Computed values

Within r²SCAN, with independent particles, Sc4CoZn3 in Im-3m (gap: HSE06, wavelength: 193, period: 100, width: 30, height: 150) is found to have an optical constant n of the film at a wavelength of 193 nm of 1.78 and an optical constant k of the film at 193 nm of 2.28. rhombohedral Bi2Te3 (gap: own, wavelength: 193, period: 100, width: 30, height: 150) was studied in r²SCAN with the gap of VASP's r²SCAN+rVV10, with independent particles, where its optical constant n of the film at a wavelength of 193 nm equals 1.34 and its optical constant k of the film at 193 nm equals 0.92. Within PBEsol, with independent particles, MgPd7Au4 in P-1 (gap: HSE06, wavelength: 193, period: 100, width: 30, height: 150) is found to have an optical constant n of the film at a wavelength of 193 nm of 1.40 and an optical constant k of the film at 193 nm of 1.37. tetragonal Ga2VO4 in P4122, #91 (gap: HSE06, wavelength: 193, period: 100, width: 30, height: 150) was studied in r²SCAN+U with the gap of HSE06, with independent particles, where its optical constant n of the film at a wavelength of 193 nm equals 2.09 and its optical constant k of the film at 193 nm equals 0.31.